Calculated properties

* rhombohedral BeCdZn2S4 (#160), (0001) biaxial strain, ε = +3%: MACE-MPA-0 (machine-learned potential) volume 21 Å³ per atom